Simulation summary

r2SCAN gives a Na-for-Co substitution in D019 Co<sub>3</sub>Mo (1 of 18 replaced) (remark: doubtful) an electronic density of states near the Fermi level (within about 0.4 eV) of 0.771 states/eV per atom, a spin polarisation near the Fermi level of -4.58 %, a total magnetic moment per cell of 9.443 μ_B and a largest local magnetic moment (spin contribution) of 1.130 μ_B.
SCAN gives Ag2 Mo1 Pd9 in No. 123 an electronic density of states near the Fermi level (within about 0.4 eV) of 0.925 states/eV per atom.
rVV10 gives Sb substituting for Te (site 1 of 2) in Hf2Se3Te in P3m1 (1 in 8) an electronic density of states near the Fermi level (within about 0.4 eV) of 0.206 states/eV per atom.
PBEsol predicts that Fe2 Lu1 Si2 in No. 139 has an electronic density of states near the Fermi level (within about 0.4 eV) of 0.958 states/eV per atom.
HSE06 gives Ga4 Mn5 Zn1 in No. 123 an electronic density of states near the Fermi level (within about 0.4 eV) of 0.317 states/eV per atom, a spin polarisation near the Fermi level of -12.72 % and a largest local magnetic moment (spin contribution) of 4.342 μ_B.
PBEsol gives a vanadium dopant on a Ti site (6-fold site) in Ni1 Ti2 in No. 227 (substitution level 1/16) an electronic density of states near the Fermi level (within about 0.4 eV) of 1.496 states/eV per atom.
HSE12s predicts that Ta substituting for Zr in Zr2IrNi3Si4 in P-4m2 (1 in 8) has an electronic density of states near the Fermi level (within about 0.4 eV) of 0.257 states/eV per atom.
LDA gives a neutral O interstitial defect (O_i) in C1 Ge2 in No. 141 (calculated in a cell of 30 atoms) an electronic density of states near the Fermi level (within about 0.4 eV) of 0.132 states/eV per atom.